pristine (110) face of NiAl, ordered monolayer of the sulfonic acid C6H6O3S (R-SO3H → RSO3* + ½ H2, R = phenyl), molecular coverage 4.33 nm⁻², 2 per periodic cell by rev-vdW-DF2 (remark: this kind of calculation missed its lab check; such tilts were far too large) → average chain tilt angle with respect to the surface normal 15.5 degrees
(0001) face of 4H-SiC fully covered with OH, one on each surface Si atom, ordered monolayer of the silanetriol C11H26O4Si (O-H* + R-Si(OH)3 → O-Si(OH)2R* + H2O, R = 11-hydroxyundecyl), molecular coverage 3.49 nm⁻², 2 per periodic cell by rev-vdW-DF2 (remark: this kind of calculation missed its lab check; on the hexagonally stacked one of this polytype's two terraces; such tilts were far too large; the silanes aren't cross-linked) → average chain tilt angle with respect to the surface normal 50 degrees
bare Pd(111), ordered monolayer of the thiol C6H6S (R-SH → RS* + ½ H2, R = phenyl), 3.81 molecules per nm², 2 per cell by rev-vdW-DF2 (remark: this kind of calculation missed its lab check; r2SCAN+rVV10's magnetism here may be an artefact; such tilts were far too large) → average chain tilt angle with respect to the surface normal 44 degrees
pristine (100) face of MgO, ordered monolayer of the amine C4H11N (R-NH2 → RNH2*, R = butyl), molecular coverage 4.55 nm⁻², 2 per periodic cell by rev-vdW-DF2 (remark: this kind of calculation missed its lab check; such tilts were far too large) → average chain tilt angle with respect to the surface normal 40 degrees
bare Ta(110), ordered monolayer of the carboxylic acid C12H22O2 (R-COOH → RCOO* + ½ H2, R = undec-10-enyl), 5.21 molecules per nm², 2 per cell by rev-vdW-DF2 (remark: this kind of calculation missed its lab check; such tilts were far too large; a carboxylate has bent over, and binds through its carbon too) → average chain tilt angle with respect to the surface normal 29.5 degrees
bare rutile SnO2(110), ordered monolayer of the amine C8H19N (R-NH2 → RNH2*, R = octyl), 4.66 molecules per nm², 2 per cell by rev-vdW-DF2 (remark: this kind of calculation missed its lab check; sensitive to the slab's thickness; such tilts were far too large; not every molecule is bonded to the surface) → average chain tilt angle with respect to the surface normal 31.5 degrees
bare Ru(0001) surface, ordered monolayer of the thiol C6H5F9S (R-SH → RS* + ½ H2, R = 1H,1H,2H,2H-perfluorohexyl), molecular coverage 3.17 nm⁻², 2 per periodic cell by rev-vdW-DF2 (remark: this kind of calculation missed its lab check; such tilts were far too large) → average chain tilt angle with respect to the surface normal 45 degrees
bare Ni(111), ordered monolayer of the thiol C6HF5S (R-SH → RS* + ½ H2, R = pentafluorophenyl), 3.85 molecules per nm², 2 per cell by rev-vdW-DF2 (remark: this kind of calculation missed its lab check; such tilts were far too large) → average chain tilt angle with respect to the surface normal 15 degrees
clean monoclinic ZrO2(001), ordered monolayer of the phosphonic acid C12H27O3P (R-PO(OH)2 → RPO3H* + H*, R = dodecyl, H* on a surface anion), molecular coverage 2.48 nm⁻², 2 per periodic cell by rev-vdW-DF2 (remark: this kind of calculation missed its lab check; such tilts were far too large; protons moved, so the layer isn't quite the equation's product; includes a rearrangement of the surface) → average chain tilt angle with respect to the surface normal 65.5 degrees
bare WC(0001), ending in W, ordered monolayer of the amine C8H19N (R-NH2 → RNH2*, R = octyl), molecular coverage 3.9 nm⁻², 2 per periodic cell by rev-vdW-DF2 (remark: this kind of calculation missed its lab check; such tilts were far too large) → average chain tilt angle with respect to the surface normal 49 degrees
bare tetragonal W2N(001), of the β-Mo2N type, ordered monolayer of the thiol C10H5F17S (R-SH → RS* + ½ H2, R = 1H,1H,2H,2H-perfluorodecyl), 2.18 molecules per nm², 2 per cell by rev-vdW-DF2 (remark: this kind of calculation missed its lab check; such tilts were far too large) → average chain tilt angle with respect to the surface normal 55.5 degrees
bare θ-TaN(0001), ending in Ta, ordered monolayer of the amine C12H27N (R-NH2 → RNH2*, R = dodecyl), 3.84 molecules per nm², 2 per cell by rev-vdW-DF2 (remark: this kind of calculation missed its lab check; such tilts were far too large) → average chain tilt angle with respect to the surface normal 49 degrees